{"formula": "orthorhombic Na2PtGe", "sg": "Cmcm, orthorhombic", "xc": "DFT-r2SCAN", "ΔH_f [eV per atom]": -0.30}
{"formula": "trigonal TlC7F", "sg": "P3, trigonal", "xc": "r2SCAN+rVV10", "average volume per atom [Å^3/atom]": 11.7}
{"formula": "tetragonal BaAc2P2", "sg": "P4/nmm, tetragonal", "xc": "DFT-r2SCAN", "energetic preference for ferromagnetism over the lowest-lying alternative ordering [meV per magnetic atom]": 113}
{"formula": "Pt5Bi4Te2", "sg": "P-3m1", "xc": "r2SCAN+rVV10", "volumetric mass density [g/cm^3]": 13.37, "E_compound − E_competing phases [meV/atom]": 39, "cohesive energy [eV per atom]": 4.44, "N(E_F) [per eV per atom]": 0.47}
{"formula": "orthorhombic PbVTe3", "sg": "Cmcm, orthorhombic", "xc": "DFT-PBE", "average volume per atom [Å^3/atom]": 34.0}
{"formula": "Na2Te2O5", "sg": "C2/c", "xc": "r2SCAN+rVV10", "rigidity modulus [GPa]": 22, "elastic modulus (E) [GPa]": 57}
{"formula": "hexagonal SrBeSi2N4", "sg": "P-62c, hexagonal", "xc": "PBE0", "E_g (PBE0) [eV]": 4.91}
{"formula": "trigonal Au2ICl3", "sg": "P3112, trigonal", "xc": "DFT-r2SCAN", "ΔH_f [eV per atom]": -0.30}